Simulation summary

| compound | case | theory | remark | ground-state q$_{Bader}$(Si) [e] | final-state Bader charge of Si, including the core-hole charge [e] | adsorbate Bader electron gain in the core-hole state (overstates charge transfer) |
|---|---|---|---|---|---|---|
| amorphous SiO$_{2}$ with 4.1 OH groups/nm² | Si atom (in SiH; bonded to H, and to 3 O of the surface) of the adsorbed product of the step O-H* + (O)2SiHCl* → (O)3SiH* + HCl (earlier: SiHCl3 binds at O-H and loses Cl as HCl, then the grafted group loses Cl as HCl to another O-H), coverage = 0.69/nm2 | r2SCAN on r2SCAN+rVV10 geometries | one small patch, and a learned potential made the glass; the surface is metastable, as it has a lower form; the product may have lower forms | 3.08 | 2.97 | 0.60 |